{"formula": "MnBaSbF", "sg": "P4/nmm", "xc": "r2SCAN", "incompressibility [GPa]": 46}
{"formula": "TlCuSO₅H", "sg": "P2₁/m", "xc": "r2SCAN+rVV10", "incompressibility [GPa]": 45}
{"formula": "SrRhZn2", "sg": "R-3m", "xc": "r2SCAN", "incompressibility [GPa]": 69}
{"formula": "HfPt5Zn2", "sg": "I4/mmm", "xc": "r2SCAN", "incompressibility [GPa]": 219}